a Si dangling bond (backed by three Si) near the interface of SiO2 on Si(001) under 1.5% biaxial compression (0.9 Å into the Si from interface 2, Fermi level at the VBM of Si, against H2 molecules) was studied in HISS (remark: one site in one model; not checked against measurements), where its formation energy in charge state +1, referenced to the H-passivated site equals 1.30 eV, its formation energy in charge state 0, referenced to the H-passivated site equals 1.17 eV and its formation energy in charge state -1, referenced to the H-passivated site equals 2.31 eV.

Within r2SCAN+rVV10, a coherently strained Ir film on a MoS2 monolayer (remark: this method missed its lab check on wetting) is found to have a formation energy per atom of monolayer 1 relative to the unstrained bulk metal (negative = wetting) of 2.99 eV, a differential formation energy per atom of monolayer 2 (reference: unstrained bulk metal) of 0.79 eV, a differential formation energy per atom of monolayer 3 (reference: unstrained bulk metal) of 0.70 eV, a Δγ = (EML/sub − E_sub − N E_bulk)/A of 5.49 J/m^2 and an adsorption energy per atom of the first monolayer, free-atom reference (positive = exothermic) of 4.59 eV.

A B–O defect pair (BGa–OAs) in zincblende GaAs (charge -1, atom: B with 1 O at 1.31 Å and 2 As at 2.13 Å, part of the defect) was studied in r2SCAN, where its B Bader charge q (ground state) equals 1.20 e.

Within transition-state theory on optB88-vdW//r2SCAN+rVV10, (cyclopentadienyl)tris(dimethylamido)hafnium adsorbed on a full inhibitor layer of C6H6 (bound by C6H6 → C6H6*; 2.5 per nm²) on clean Ru(0001) surface (1.57 nm² cell) (remark: not checked against measurements; with estimated vibrations) is found to have an activation energy for molecular desorption from the Arrhenius equation at 250 °C of 0.84 eV, a decadic logarithm of the molecular desorption rate constant in s⁻¹ at 150 °C of 9.1, a decadic logarithm of the molecular desorption rate constant in s⁻¹ at 250 °C of 11.0 and a decadic logarithm of the molecular desorption rate constant in s⁻¹ at 350 °C of 12.3.

the transformation of surface-bound Mo(NH3)Br3 into surface-bound Mo(HBr)(NH2)Br2 on the Mo/N-terminated (001) facet of β-phase Mo2N was studied in optB88-vdW//rev-vdW-DF2 (remark: the same calculation in rev-vdW-DF2 missed its lab check; the barrier may be far too high, as the path may not begin at the reactant's lowest pose; only an estimate, as no saddle converged), where its Ea from the adsorbed reactant equals 1.61 eV.

Within B2GP-PLYP-D3(BJ)//ωB97X-D3(BJ), the gas-phase ion-pair formation e⁻ + GaHFCl → GaHCl⁺ + F⁻ + e⁻ (remark: not checked against measurements) is found to have a thermochemical threshold at 0 K of 9.59 eV.

Within transition-state theory on optB88-vdW//r2SCAN+rVV10, the reaction O-[C6H11]* + Hf(NMe2)4 → O-Hf(NMe2)3* + [C6H11]NMe2 (Hf(NMe2)4 = tetrakis(dimethylamido)hafnium) at a full inhibitor layer of 3-hexyne (bound by hexyne + H* → C6H11*; 2.7 per nm²), less one molecule per cell, on a-TiO2 slab with 4.1 surface OH per nm² (1.46 nm² cell, gas at 10 Pa) (remark: not checked against measurements; one patch of a glass that a learned potential made; with estimated vibrations) is found to have a log10(net TOF / s⁻¹) at 150 °C, without competing reactions of -0.1, a log10(net TOF / s⁻¹) at 250 °C, without competing reactions of -1.2 and a log10(net TOF / s⁻¹) at 350 °C, without competing reactions of -1.9.

Within scalar-relativistic r2SCAN, an isolated neutral Be–Tc atom pair (lowest electronic state found, classical scattering by the repulsive part of the potential, Be striking Tc at rest, by laboratory energy) (remark: not checked against measurements) is found to have a Sn(E = 109 eV) of 36.6 eV Å², a Sn(E = 328 eV) of 60.4 eV Å², a Sn(E = 1092 eV) of 89.9 eV Å² and a Sn(E = 3276 eV) of 111 eV Å².